Calculated properties

interstitially incorporated O close to where an amorphous SiO2 film meets a single layer of MoS2 (0.1 Å into the monolayer MoS2 from interface 1, bonded to 1 S at charge 0, bonded to 1 S at charge -2) was studied in r2SCAN+rVV10 (remark: one site in one model; one charge is only metastable; includes a wider rearrangement of the stack; not converged with the cell's size; a charge may be bound only by the small cell; the same calculation in HSE06 missed its lab check), where its energy separation from the monolayer MoS2 VBM up to the (-1/-2) transition level equals 1.99 eV.

Within HISS, interstitial H near the interface of amorphous HfO2 on monolayer MoS2 (0.4 Å into the monolayer MoS2 from interface 2, bonded to 1 O at charge +1, bonded to 1 S at charge -1) (remark: one site in one model; a metastable level in HSE06; the same calculation in HSE06 missed its lab check) is found to have an energy separation from the monolayer MoS2 VBM up to the (0/-1) transition level of 1.82 eV.

interstitially incorporated H close to where an amorphous Al2O3 film meets a single layer of MoS2 (distance to interface 1 = 0.4 Å, in a-Al2O3, CN(O) = 1 at q = +1, CN(S) = 1 at q = -1) was studied in TASK (remark: one site in one model; one charge is only metastable; the same calculation in HSE06 missed its lab check), where its energy separation from the monolayer MoS2 VBM up to the (+1/-1) transition level equals 2.73 eV.

Within HISS, the (V_N + F) complex near the h-BN/monolayer-MoS2 interface (1.8 Å into the h-BN from interface 1) (remark: one site in one model; a metastable level in HSE06; includes a wider rearrangement of the stack; its depth differs with its charge; the same calculation in HSE06 missed its lab check) is found to have an energy separation from the monolayer MoS2 VBM up to the (+1/0) transition level of 0.97 eV.